Simulation summary

alpha-LiBO2 / PBEsol / mean electron mass 0.63 electron masses
t-ZrO2, +2% [110] uniaxial strain / PBEsol / mean electron mass 0.75 electron masses
Ti2ZrPb3O9 (space group Cmm2) / PBE+U / mean electron mass 0.35 electron masses
AlBiO3 (space group R3m) / PBE / mean electron mass 0.33 electron masses
PbSrRb2Br6 (space group P21/c), -2.4% [100] uniaxial strain / PBE / mean electron mass 0.39 electron masses
ordered W0.25Mo0.75Te2 (space group Imm2), +1% [100] uniaxial strain, lateral dimensions fixed / rev-vdW-DF2 (remark: doubtful: the k-points may have missed a band edge, or a crossing of bands) / mean electron mass 0.51 electron masses
ordered WSe1.25Te0.75 (space group Cm) / PBE+D3(BJ) (remark: doubtful) / mean electron mass 0.44 electron masses
Ga4TeSe2S (space group P3m1) / r2SCAN+D3(BJ) / mean electron mass 0.15 electron masses
m-ZrLi2O3, (001) in-plane biaxial strain of +0.5% / PBE / mean electron mass 0.78 electron masses
ordered Ba0.5Sr0.5HfO3 (space group P4/mmm) / PBE / mean electron mass 0.46 electron masses
SnCdTl2Te4 (space group I-42m), -0.75% [110] uniaxial strain / MS2 (remark: doubtful) / mean electron mass 0.19 electron masses
ordered Ba0.5Sr0.5TiO3 (space group P4/mmm), +3% [001] uniaxial strain, lateral dimensions fixed / PBEsol / mean electron mass 0.57 electron masses
orthorhombic tridymite (SiO2) (space group C2221), -3% uniaxial strain along [010] / PBE / mean electron mass 0.55 electron masses [experimental value: SiO2 (amorphous): electron mass 0.5 m_e (film, tunnelling effective mass, thermally grown thin oxide, Fowler-Nordheim tunnelling)]
Zn2MgO3 (space group Cm), (100) in-plane biaxial strain of +3.6%, no out-of-plane cell relaxation / LDA / mean electron mass 0.21 electron masses
ordered Sn0.5Si0.5O2 (space group I41md) / PBE+D3(BJ) / mean electron mass 0.26 electron masses
MgZn7Te8 (space group Pm), +1.6% uniaxial strain along [100] / PBEsol / mean electron mass 0.10 electron masses